First-principles data

Within DFT-r2SCAN, Nb2Cr3Fe (R-3m) is found to have a V/N of 13.8 Å^3/atom.
HfZrNi4Ga2 (P-6m2) was studied in DFT-r2SCAN, where its V/N equals 14.2 Å^3/atom.
Within r2SCAN+U, NaLaCoWO6 (P2_1) is found to have a V/N of 12.1 Å^3/atom.
Ca2ZnMnO5 (Cmc21) was studied in r2SCAN+U, where its V/N equals 11.6 Å^3/atom.
Within DFT-r2SCAN, KGdBeF6 (P2_1/m) is found to have a V/N of 13.5 Å^3/atom.
Within r2SCAN+rVV10, BaAlBrCl4 (C2/m) is found to have a V/N of 34.5 Å^3/atom.
Within DFT-r2SCAN, CrCo7 (P-6m2) is found to have a V/N of 10.9 Å^3/atom.
Cu2SnP2 (P-3m1) was studied in DFT-r2SCAN, where its V/N equals 16.8 Å^3/atom.